Ba4Te3Se [Im-3m] / PBEsol / cell volume per atom: 34.9 A^3/atom